Calculated properties

monoclinic HfO2 (P21/c), Lu on Hf's site next to Sn on Hf's site, in its lowest form at each charge by HSE06 (remark: not checked against measurements) => V_rel (q = +1, EF = VBM) 8.4 Å³, ΔV_rel (q = +1, EF = EC) 8.5 Å³
monoclinic ZrO2, Ge_Zr–Ge_Zr, most stable configuration of each charge state by DD-r2SCAN (remark: not checked against measurements) => V_rel (q = -2, EF = VBM) 6.8 Å³, ΔV_rel (q = -2, EF = EC) 6.2 Å³, dΔE_f/dε for (001) in-plane biaxial strain (positive in tension), q = -2, εF = 0 at the VBM 53 meV/%, strain coefficient of the formation energy for uniaxial stress along [100], tension positive, charge state q = -2, EF = VBM -86 meV/%
4H-SiC (#186), S_C–P_Si, most stable configuration of each charge state by r2SCAN (remark: not checked against measurements) => V_rel (q = +1, EF = VBM) 10.0 Å³, ΔV_rel (q = +1, EF = EC) 10.3 Å³, dΔE_f/dε for (001) in-plane biaxial strain (positive in tension), q = +1, εF = 0 at the VBM -325 meV/%, strain derivative of the defect formation energy for uniaxial stress along [100] (tensile strain positive), charge state +1, EF at the VBM, minimum over defect orientations -156 meV/%, strain coefficient of the formation energy (tension positive) for uniaxial loading along [100] with free lateral relaxation, most positive over orientations, charge +1, Fermi level at EV -79 meV/%
c-Si, Zn_Si–S_Si, most stable configuration of each charge state by DD-r2SCAN => relaxation volume of the defect with charge 0 0.4 Å³, dE_f/dε for biaxial strain in the (001) plane, tension positive, q = 0 -3 meV/%, ∂E_form/∂ε for [110] uniaxial loading with free lateral relaxation, tensile strain positive, charge 0 -1 meV/%
wurtzite GaN (P63mc), Ca on Ga's site next to Mg on Ga's site, in its lowest form at each charge by HSE06 (remark: the pair may not be bound; not checked against measurements) => V_rel (q = -2, EF = VBM) 14.6 Å³, ΔV_rel (q = -2, EF = EC) 2.4 Å³, dΔE_f/dε for (001) in-plane biaxial strain (positive in tension), q = -2, εF = 0 at the VBM -292 meV/%, strain derivative of the defect formation energy for uniaxial stress along [100] (tensile strain positive), charge state -2, EF at the VBM, minimum over defect orientations -100 meV/%, strain coefficient of the formation energy (tension positive) for uniaxial loading along [100] with free lateral relaxation, most positive over orientations, charge -2, Fermi level at EV -99 meV/%
2H-AlN, Si_Al–Sc_Al, most stable configuration of each charge state by HSE06 (remark: not checked against measurements) => V_rel (q = -1, EF = VBM) 8.6 Å³, ΔV_rel (q = -1, EF = EC) 1.6 Å³, dΔE_f/dε for (001) in-plane biaxial strain (positive in tension), q = -1, εF = 0 at the VBM -259 meV/%, strain derivative of the defect formation energy for uniaxial stress along [100] (tensile strain positive), charge state -1, EF at the VBM, minimum over defect orientations -112 meV/%, strain coefficient of the formation energy (tension positive) for uniaxial loading along [100] with free lateral relaxation, most positive over orientations, charge -1, Fermi level at EV -71 meV/%
C (Fd-3m), Mg on C's site next to interstitial H, in its lowest form at each charge by HSE06 => relaxation volume of the defect with charge 0 12.7 Å³, min. slope of formation energy vs. (001) biaxial tensile strain across orientational variants of the defect, charge 0 -696 meV/%, biaxial strain coefficient of the defect formation energy ((001) plane, tensile positive), highest value over all orientations, charge state 0 -603 meV/%, dE_f/dε for uniaxial stress ∥ [110] (ε > 0 in tension, q = 0, min. over orientations) -394 meV/%, strain derivative of the defect formation energy for uniaxial stress along [110] (tensile strain positive), charge state 0, maximum over defect orientations -237 meV/%
β-Ga2O3 (#12), Ti_Ga–Ca_Ga, most stable configuration of each charge state by HSE06 (remark: not checked against measurements) => V_rel (q = +1, EF = VBM) 14.2 Å³, ΔV_rel (q = +1, EF = EC) 21.6 Å³
zinc-blende GaAs (F-43m), As on Ga's site next to Be on Ga's site, in its lowest form at each charge by r2SCAN => V_rel (q = +1, EF = VBM) -7.4 Å³, ΔV_rel (q = +1, EF = EC) 10.3 Å³, minimum dE_f/dε over defect orientations for biaxial tensile strain in the (001) plane, q = +1, EF at the VBM 36 meV/%, largest (most positive) strain derivative of the formation energy among defect orientations, (001) biaxial tension, charge state +1, Fermi level at the valence band maximum 42 meV/%, strain derivative of the defect formation energy for uniaxial stress along [110] (tensile strain positive), charge state +1, EF at the VBM, minimum over defect orientations 17 meV/%, strain coefficient of the formation energy (tension positive) for uniaxial loading along [110] with free lateral relaxation, most positive over orientations, charge +1, Fermi level at EV 21 meV/%
alpha-Al2O3 (#167), Pt_i center, in the most stable geometry along its diffusion pathway by PBEsol (remark: a rival form or path lies close; not checked against measurements) => V_rel (q = +2, EF = VBM) 22.4 Å³, ΔV_rel (q = +2, EF = EC) 38.8 Å³
cubic Sc2O3, Ca_i center, in the most stable geometry along its diffusion pathway by r2SCAN (remark: not checked against measurements) => V_rel (q = +2, EF = VBM) 14.1 Å³, ΔV_rel (q = +2, EF = EC) 16.7 Å³
Re (#194), C_i center, energetically preferred site, C with 6 neighboring Re by r2SCAN (remark: rough, from a coarse k-mesh) => defect relaxation volume 6.5 Å³
ordered Hf0.5Zr0.5O2 (#7), V_O–La_Zr, ordered phase of the alloy, minimum-energy defect configuration at each q by r2SCAN (remark: not checked against measurements) => V_rel (q = +1, EF = VBM) 7.7 Å³, ΔV_rel (q = +1, EF = EC) 9.8 Å³, dΔE_f/dε for (001) in-plane biaxial strain (positive in tension), q = +1, εF = 0 at the VBM -108 meV/%, strain coefficient of the formation energy for uniaxial stress along [100], tension positive, charge state q = +1, EF = VBM -71 meV/%
quartz (SiO2) (#154), Na_i–N_O, most stable configuration of each charge state by HSE06 (remark: not checked against measurements) => relaxation volume of the defect with charge 0 22.4 Å³, dE_f/dε for biaxial strain in the (001) plane, tension positive, q = 0 -109 meV/%, dE_f/dε for uniaxial stress ∥ [100] (ε > 0 in tension, q = 0, min. over orientations) -81 meV/%, strain derivative of the defect formation energy for uniaxial stress along [100] (tensile strain positive), charge state 0, maximum over defect orientations -17 meV/%
calcium fluoride CaF2 (#225), N_i center, in the most stable geometry along its diffusion pathway by r2SCAN (remark: not checked against measurements) => V_rel (q = +1, EF = VBM) 12.2 Å³, ΔV_rel (q = +1, EF = EC) 22.9 Å³
zinc-blende GaP (#216), V_P–Cd_Ga, most stable configuration of each charge state by HSE06 (remark: not checked against measurements) => V_rel (q = -1, EF = VBM) -12.1 Å³, ΔV_rel (q = -1, EF = EC) -8.8 Å³, minimum dE_f/dε over defect orientations for biaxial tensile strain in the (001) plane, q = -1, EF at the VBM 51 meV/%, largest (most positive) strain derivative of the formation energy among defect orientations, (001) biaxial tension, charge state -1, Fermi level at the valence band maximum 123 meV/%, strain derivative of the defect formation energy for uniaxial stress along [110] (tensile strain positive), charge state -1, EF at the VBM, minimum over defect orientations -16 meV/%, strain coefficient of the formation energy (tension positive) for uniaxial loading along [110] with free lateral relaxation, most positive over orientations, charge -1, Fermi level at EV 66 meV/%
NbAl3 (I4/mmm), Cl migration by the interstitial mechanism, at the highest saddle for diffusion in three dimensions, Cl next to 3 Al and 2 Nb, host Al displaced off the lattice sites by r2SCAN (remark: rough, from a coarse k-mesh) => defect relaxation volume 29.7 Å³
alpha-Ge, V_Ge–S_Ge, most stable configuration of each charge state by DD-r2SCAN => V_rel (q = +1, EF = VBM) -14.1 Å³, ΔV_rel (q = +1, EF = EC) -6.4 Å³, minimum dE_f/dε over defect orientations for biaxial tensile strain in the (001) plane, q = +1, EF at the VBM 56 meV/%, largest (most positive) strain derivative of the formation energy among defect orientations, (001) biaxial tension, charge state +1, Fermi level at the valence band maximum 141 meV/%, strain derivative of the defect formation energy for uniaxial stress along [110] (tensile strain positive), charge state +1, EF at the VBM, minimum over defect orientations -21 meV/%, strain coefficient of the formation energy (tension positive) for uniaxial loading along [110] with free lateral relaxation, most positive over orientations, charge +1, Fermi level at EV 160 meV/%
magnesium oxide MgO (#225), V_Mg–Ti_Mg, most stable configuration of each charge state by r2SCAN (remark: not checked against measurements) => V_rel (q = -1, EF = VBM) 2.9 Å³, ΔV_rel (q = -1, EF = EC) -6.9 Å³
rhombohedral LaAlO3 (R-3c), F on O's site next to Mg on Al's site, in its lowest form at each charge by HSEsol (remark: rough, as the host's stress is far from linear; not checked against measurements) => V_rel (q = +1, EF = VBM) 7.2 Å³, ΔV_rel (q = +1, EF = EC) 5.5 Å³